| crystal | system | theory | work function Φ [eV] |
|---|---|---|---|
| Co2GaAl | (110) film, about 8 Å thick, with In for the outermost Al | hybrid DFT (HSE06) | 4.60 |